Task: estimate the r2SCAN+rVV10 result for tetragonal TiAl3 (101) grown on orthorhombic CaSO4 (001).
Answer: shortest interatomic distance across the interface 1.94 angstrom and interfacial dipole 1.22 eV

Task: estimate the r2SCAN+rVV10 result for orthorhombic IrGe (001) grown on fergusonite GdNbO4 (010).
Answer: shortest interatomic distance across the interface 1.93 angstrom and interfacial dipole 0.77 eV

Q: What does r2SCAN+rVV10 give for cubic SrMg (110) grown on tetragonal SrO2 (001)?
A: The shortest interatomic distance across the interface is 1.95 angstrom and the interfacial dipole is 0.21 eV.

Task: estimate the r2SCAN+rVV10 result for hexagonal Tm (0001) grown on rhombohedral GaF3 (0001).
Answer: shortest interatomic distance across the interface 2.13 angstrom and interfacial dipole -2.64 eV

Task: estimate the r2SCAN+rVV10 result for hexagonal NbAu2 (10-11) grown on cubic In2O3 (110).
Answer: shortest interatomic distance across the interface 1.80 angstrom and interfacial dipole 0.46 eV

Q: What does r2SCAN+rVV10 give for trigonal SiTe2 (0001) grown on monoclinic AlGa3N4 (010) [wurtzite (11-20)]?
A: The shortest interatomic distance across the interface is 2.91 angstrom and the interfacial dipole is -0.43 eV.

Task: estimate the r2SCAN+rVV10 result for tetragonal HfH2 (112) grown on rock-salt SrPo (100).
Answer: shortest interatomic distance across the interface 2.62 angstrom and interfacial dipole 0.67 eV

Task: estimate the r2SCAN+rVV10 result for cubic Fe4N (111) grown on antifluorite K2S (111).
Answer: shortest interatomic distance across the interface 2.44 angstrom and interfacial dipole 4.52 eV